{"formula": "monoclinic ordered In0.5Al0.5N", "sg": "Cm, no. 8", "case": "neutral aluminum-site vacancy (V(Al)) (site 2 of 3), relative to the pure elements, supercell of 36 atoms", "xc": "PBEsol", "E_f [eV]": 9.47}
{"formula": "rhombohedral ordered Ge0.5Si0.5C", "sg": "R3m, no. 160", "case": "neutral carbon-site vacancy (V(C)) (next to 3 Ge and 1 Si), relative to the pure elements, supercell of 28 atoms", "xc": "SevenNet-l3i5 (machine-learned potential)", "E_f [eV]": 1.21}
{"formula": "trigonal Al3Ga2InP6", "sg": "P31m, no. 157", "case": "neutral antisite indium on the aluminum sublattice (In(Al)), relative to the pure elements, supercell of 36 atoms", "xc": "TPSS", "remark": "doubtful: it includes the strain energy of another functional's geometry", "E_f [eV]": 0.93}
{"formula": "trigonal Al3CuPt", "sg": "P3m1, no. 156", "case": "neutral platinum-site vacancy (V(Pt)), relative to the pure elements, supercell of 30 atoms", "xc": "PET-MAD-S 1.6 (machine-learned potential)", "E_f [eV]": 3.62}
{"formula": "GeSi2N4", "sg": "Cc", "case": "neutral Ge-on-Si antisite (site 1 of 2), 28-atom cell, from the pure elements", "xc": "PBE", "E_f [eV]": 2.18}
{"formula": "tetragonal Al3Ru2", "sg": "I4/mmm, no. 139", "case": "neutral aluminum-site vacancy (V(Al)) (next to 9 Al and 5 Ru), 25-atom cell, Al-rich growth conditions", "xc": "LAK", "remark": "doubtful: it includes the strain energy of another functional's geometry", "E_f [eV]": 3.12}
{"formula": "2H-CSi", "case": "neutral lithium interstitial (Li(i)), 36-atom cell, Si-rich growth conditions", "xc": "PBE", "E_f [eV]": 3.25}
{"formula": "Ga2SeS", "sg": "P-3m1", "case": "neutral Li interstitial, 48-atom cell, from the pure elements", "xc": "PBE+D3(BJ)", "remark": "doubtful", "E_f [eV]": -0.34}
{"formula": "orthorhombic CaI2", "sg": "Pnnm, no. 58", "case": "neutral interstitial calcium (Ca(i)), 24-atom cell, Ca-rich growth conditions", "xc": "PBEsol", "E_f [eV]": 0.99}
{"formula": "AuCuO", "sg": "Cmme", "case": "neutral Au-on-Cu antisite, 24-atom cell, from the pure elements", "xc": "PBE", "remark": "doubtful", "E_f [eV]": 0.89}
{"formula": "orthorhombic AsBiLi2Mg2", "sg": "Pmm2, no. 25", "case": "neutral magnesium-site vacancy (V(Mg)) (11-fold site), relative to the pure elements, supercell of 36 atoms", "xc": "PBE+D3(BJ)", "remark": "doubtful: it includes the strain energy of another functional's geometry", "E_f [eV]": 1.52}
{"formula": "rhombohedral GeMg2O6Ti", "sg": "R3, no. 146", "case": "neutral antisite titanium on the magnesium sublattice (Ti(Mg)) (site 2 of 2), relative to the pure elements, supercell of 40 atoms", "xc": "r2SCAN", "E_f [eV]": 0.96}
{"formula": "hexagonal MoTe4V", "sg": "P-6m2, no. 187", "case": "neutral vanadium-site vacancy (v(V)), relative to the pure elements, supercell of 24 atoms", "xc": "rev-vdW-DF2", "E_f [eV]": 2.01}
{"formula": "trigonal SSeSn", "sg": "P3m1, no. 156", "case": "neutral selenium-site vacancy (V(Se)) (site 1 of 4), relative to the pure elements, supercell of 36 atoms", "xc": "PET-MAD-S 1.6+D3(BJ) (machine-learned potential)", "E_f [eV]": 1.57}
{"formula": "cubic NiSiTa", "sg": "F-43m, no. 216", "case": "neutral antisite nickel on the tantalum sublattice (Ni(Ta)), relative to the pure elements, supercell of 24 atoms", "xc": "PBEsol", "E_f [eV]": -0.34}
{"formula": "trigonal Cd4S3Se3Zn2", "sg": "P3m1, no. 156", "case": "neutral interstitial zinc (Zn(i)), relative to the pure elements, supercell of 36 atoms", "xc": "PBEsol+D3", "remark": "doubtful: it includes the strain energy of another functional's geometry", "E_f [eV]": 1.72}
{"formula": "Cs2NbF6", "sg": "P-3m1", "case": "neutral Cs interstitial, 27-atom cell, from the pure elements", "xc": "PET-OMat-S (machine-learned potential)", "E_f [eV]": 1.32}
{"formula": "cubic Al4CdO8Zn", "sg": "F-43m, no. 216", "case": "neutral oxygen-site vacancy (V(O)) (next to 3 Al and 1 Cd), relative to the pure elements, supercell of 28 atoms", "xc": "SevenNet-0 (machine-learned potential)", "E_f [eV]": 5.26}
{"formula": "cubic Laves phase Mo2Zr", "case": "neutral zirconium-site vacancy (V(Zr)), 24-atom cell, Zr-rich growth conditions", "xc": "LAK", "remark": "doubtful: it includes the strain energy of another functional's geometry", "E_f [eV]": 5.56}
{"formula": "SnGeSe4", "sg": "P-3m1", "case": "neutral Sn-on-Se antisite (next to 3 Sn), 24-atom cell, from the pure elements", "xc": "vdW-DF-C09", "remark": "doubtful: it includes the strain energy of another functional's geometry", "E_f [eV]": 0.10}
{"formula": "CdO", "sg": "Fm-3m", "case": "neutral H interstitial, 32-atom cell, Cd-rich", "xc": "revTPSS", "remark": "doubtful: it includes the strain energy of another functional's geometry", "E_f [eV]": 0.27}
{"formula": "rhombohedral ordered ZnS0.5Te0.5", "sg": "R3m, no. 160", "case": "neutral antisite sulfur on the tellurium sublattice (S(Te)), relative to the pure elements, supercell of 28 atoms", "xc": "PET-MAD-S 1.6 (machine-learned potential)", "E_f [eV]": -0.97}
{"formula": "rock-salt ClTl", "sg": "Fm-3m, no. 225", "case": "neutral thallium-site vacancy (V(Tl)), 32-atom cell, Tl-rich growth conditions", "xc": "optB88-vdW", "remark": "doubtful: it includes the strain energy of another functional's geometry", "E_f [eV]": 2.29}
{"formula": "hexagonal BGaS2", "sg": "P-6m2, no. 187", "case": "neutral antisite gallium on the boron sublattice (Ga(B)), relative to the pure elements, supercell of 32 atoms", "xc": "MACE-MPA-0 (machine-learned potential)", "remark": "doubtful: it includes the strain energy of another functional's geometry", "E_f [eV]": 0.10}
{"formula": "trigonal GaIn2N3", "sg": "P3m1, no. 156", "case": "neutral hydrogen interstitial (H(i)), relative to the pure elements, supercell of 36 atoms", "xc": "r2SCAN", "remark": "doubtful: it includes the strain energy of another functional's geometry", "E_f [eV]": 1.37}
{"formula": "rhombohedral ordered In0.75Al0.25As", "sg": "R3m, no. 160", "case": "neutral antisite aluminum on the arsenic sublattice (Al(As)) (site 4 of 4), relative to the pure elements, supercell of 32 atoms", "xc": "LAK", "remark": "doubtful: it includes the strain energy of another functional's geometry", "E_f [eV]": 2.71}
{"formula": "orthorhombic O5Ta2", "sg": "Cmmm, no. 65", "case": "neutral interstitial oxygen (O(i)), 28-atom cell, Ta-rich growth conditions", "xc": "MACE-MPA-0 (machine-learned potential)", "E_f [eV]": 5.03}
{"formula": "orthorhombic ordered Ge0.5Si0.5O2", "sg": "Cmmm, no. 65", "case": "neutral oxygen-site vacancy (V(O)) (next to 1 Ge and 2 Si), biaxially strained by +1.6% in the (001) plane (tetragonal {001}), cell of 24 atoms, relative to the elemental phases", "xc": "SevenNet-0 (machine-learned potential)", "E_f [eV]": 4.54}
{"formula": "trigonal Mg2O3Zn", "sg": "P-3m1, no. 164", "case": "neutral oxygen-site vacancy (V(O)) (site 3 of 4), relative to the pure elements, supercell of 48 atoms", "xc": "MACE-MPA-0 (machine-learned potential)", "E_f [eV]": 7.21}
{"formula": "trigonal CGe2Si3", "sg": "P3m1, no. 156", "case": "neutral carbon-site vacancy (V(C)) (4-fold site), relative to the pure elements, supercell of 36 atoms", "xc": "PBE", "E_f [eV]": -2.02}
{"formula": "half-Heusler LaPtBi", "sg": "F-43m", "case": "neutral B interstitial, 24-atom cell, from the pure elements", "xc": "PBEsol", "E_f [eV]": 3.34}
{"formula": "GaAl2N3", "sg": "P3m1", "case": "neutral N vacancy (next to 1 Al and 3 Ga), 24-atom cell, from the pure elements", "xc": "PBE+D3(BJ)", "remark": "doubtful: it includes the strain energy of another functional's geometry", "E_f [eV]": 3.73}